Crystal & Space group & Functional & Result \\
\hline
SrNi4GeP2 & P4/mmm & DFT-r2SCAN & formation energy -0.6 eV per atom \\
CuAlBr3Cl & P1 & r²SCAN+rVV10 & average electron effective mass 0.37 m_0 \\
Ca3Mg4Zn4 & Immm & DFT-r2SCAN & imaginary part of the dielectric constant due to interband transitions at 0.5 eV 103; imaginary part of the dielectric constant due to interband transitions at 0.75 eV 50; imaginary part of the dielectric constant due to interband transitions at 1 eV 28; imaginary part of the dielectric constant due to interband transitions at 1.25 eV 16; imaginary part of the dielectric constant due to interband transitions at 1.5 eV 12; imaginary part of the dielectric constant due to interband transitions at 2 eV 15 \\
C8H16N4S2 & P-1 & r²SCAN with spin–orbit coupling & valence-band spin splitting 0.00 meV; valence-band spin-splitting constant 0.00 eV Å; SOC-induced conduction-band spin splitting 0.00 meV; conduction-band spin-splitting constant α 0.00 eV Å \\
Ba2CaMgAl2F14 & C2/c & DFT-r2SCAN & hole effective mass along the b axis 5.5 m_0; m_h* (∥ a) 10 m_0 \\
FrMgGaF6 & Imma & r²SCAN with spin–orbit coupling & valence-band spin splitting 0.00 meV; valence-band spin-splitting constant 0.00 eV Å; SOC-induced conduction-band spin splitting 0.00 meV; conduction-band spin-splitting constant α 0.00 eV Å \\
FeIr2Pt & C2/m & DFT-r2SCAN & magnitude of the Fe spin magnetic moment with spin-orbit coupling 3.23 Bohr magnetons \\
Ba4NiSbO8 & Cmmm & r²SCAN+U & magnetization M 0.0 μ_B/atom \\
YTi6Ge4 & R-3m & DFT-r2SCAN & average volume of yttrium atoms by Bader partitioning 15.4 Å³; average volume of titanium atoms by Bader partitioning 12.8 Å³; average volume of germanium atoms by Bader partitioning 25.0 Å³ \\
SrZn11 & I41/amd & DFT-r2SCAN & volume-specific absorption cross-section σ_abs/V of a small sphere in H₂O (400–700 nm) 7.8 μm²/μm³; volume-specific absorption cross-section σ_abs/V of a small sphere in H₂O (700–1350 nm) 2.4 μm²/μm³ \\
Ba2Ir3CuSn4 & P-4m2 & DFT-r2SCAN & average net Bader charge per Ba atom 1.28 e; average net Bader charge per Ir atom -1.29 e; average net Bader charge per Cu atom -0.20 e; average net Bader charge per Sn atom 0.37 e \\
Ti4In2C & I4_1/amd & DFT-r2SCAN & formation energy -0.5 eV per atom \\
Li2CaIn & Fm-3m & DFT-r2SCAN & Re(ε) at 633 nm 3.4; imaginary dielectric function ε_2(633 nm) 15 \\
Pt3Au2 & R-3m & DFT-r2SCAN & imaginary part of the dielectric constant due to interband transitions at 3 eV 10; imaginary part of the dielectric constant due to interband transitions at 5 eV 5.0 \\
C4H8Cl2O & C2/c & DFT-HSE06 & computed direct gap E_g^dir 5.50 eV; bandgap calculated with spin–orbit coupling (SOC) 5.50 eV \\
Rb3LiPu2Se6 & C2/m & r²SCAN+rVV10 & mean energy of the filled selenium 4p states measured from the valence band edge -1.63 eV \\
Sc4Au3Zn & R-3m & DFT-r2SCAN & imaginary part of the dielectric constant due to interband transitions at 0.5 eV 77; imaginary part of the dielectric constant due to interband transitions at 0.75 eV 39; imaginary part of the dielectric constant due to interband transitions at 1 eV 17; imaginary part of the dielectric constant due to interband transitions at 1.25 eV 10; imaginary part of the dielectric constant due to interband transitions at 1.5 eV 9.3; imaginary part of the dielectric constant due to interband transitions at 2 eV 8.4 \\
NiAuBi4 & C2/c & r²SCAN+rVV10 & CIELAB lightness L* 83; redness (a*) 1; b* coordinate in CIELAB colour space -1; CIELAB chroma C* 1 \\
Ta3Ga & I-4 & DFT-r2SCAN & mean ε2 over 800–2500 nm (interband only, no Drude term) 44 \\
V2RhGe & P2_1/m & DFT-r2SCAN & number of electrons in occupied 4p states per Ge atom 3.1; centre of gravity of the occupied Ge 4p states with respect to the Fermi energy -4.15 eV \\
CaAg2Ga & Pnma & DFT-r2SCAN & volume-specific absorption cross-section σ_abs/V of a small sphere in H₂O (400–700 nm) 18 μm²/μm³; volume-specific absorption cross-section σ_abs/V of a small sphere in H₂O (700–1350 nm) 4.5 μm²/μm³ \\
Hf2WCr3 & R-3m & DFT-r2SCAN & net μ_spin (SOC) 0.10 μB per formula unit \\
Y2Ta4Al3N3 & C2/c & DFT-r2SCAN & formation energy -0.9 eV per atom \\
BaCaI4 & P2/m & r²SCAN+rVV10 & density of states effective mass of holes 1.1 m_0; valence band effective density of states N_v at 300 K 3.1e+19 per cm³; ΔE(VB1–VB2) 0.28 eV \\